HSEsol predicts that Au1 K1 Se2 (P4/mbm, no. 127) has a formation energy of -0.64 eV/atom.
DFT-HSE06 gives Ag2 Ba1 Ge1 S4 (I-42m, no. 121) a formation energy of -0.91 eV/atom.
r2SCAN+rVV10 gives C4 F2 Ge1 (C2/m, no. 12) (without spin polarization) a formation energy of -0.88 eV/atom.
DFT-r2SCAN gives ThPa4P5 (I4/m) a formation energy of -1.50 eV/atom.
DFT-r2SCAN predicts that As1 Mn1 Pd1 (Pnma, no. 62) has a formation energy of -0.43 eV/atom.
DFT-PBE predicts that C1 Cr1 Ge1 Mn1 (P6_3mc, no. 186) has a formation energy of -0.07 eV/atom.
DFT-r2SCAN gives B6 Co1 V2 (R-3m, no. 166) a formation energy of -0.46 eV/atom.
DFT-r2SCAN predicts that Cs3 H5 O8 Si2 (Cm, no. 8) has a formation energy of -1.97 eV/atom.
DFT-PBE gives Ba1 Cr1 Se3 (P6_3/mmc, no. 194) a formation energy of -1.07 eV/atom.
DFT-r2SCAN gives Ca1 Cu3 O12 Sn4 (Im-3, no. 204) a formation energy of -1.66 eV/atom.
r2SCAN+D4 predicts that C5H10PN (P1, no. 1) has a formation energy of -0.07 eV/atom.
DFT-HSE06 gives F6 Li2 Mg1 Sr1 (P1, no. 1) a formation energy of -3.50 eV/atom.